GeSe with an amorphous structure, reaction Ge-Ge + CH3OH → Ge-OCH3 + H-Ge of one molecule with one Ge-Ge bond, one typical bond, r = 2.72 Å, attacked Ge with CN_Se = 2 and CN_Ge = 1, leaving Ge with CN_Se = 2 and CN_Ge = 2, leaving-atom angles to the bond 114°/115°/127° | r2SCAN+rVV10 (remark: a learned potential made the glass; includes a lasting rearrangement of the glass) | zero-point correction to the energy of the molecule beside the bond before it reacts (relative to the free gas and the empty glass): 0.07 eV | zero-point correction to the transition-state energy (relative to the free gas and the empty glass): -0.08 eV | zero-point correction to the reaction energy (from the free gas and the empty glass): -0.04 eV